| crystal | space group | method | mass per unit volume [g/cm³] | formation energy with respect to competing phases [meV per atom] | cohesive energy (E_coh) [eV atom⁻¹] | density of states at the Fermi energy [per eV per atom] |
|---|---|---|---|---|---|---|
| Mn2Fe3Ge | P63/mmc | r2SCAN | 7.32 | 77 | 4.08 | 0.51 |